First-principles data

MoSTe (No. 160) / SevenNet-l3i5+D3(BJ) (machine-learned potential) / average volume per atom: 20.3 Å³ per atom
SnSb2Se2Te2 (R3m) / DFT-LDA / average volume per atom: 28.4 Å³ per atom